First-principles data

Within GGA-PBEsol, the (010) surface of Mo3WSi8 [Immm] (3.9 Å film) is found to have a density of states within about 0.2 eV of the Fermi energy of 1.164 states/eV per atom.
The (0001) surface of α-Ti [P63/mmc] (4.6 Å film) was studied in GGA-PBEsol, where its density of states within about 0.2 eV of the Fermi energy equals 1.999 states/eV per atom.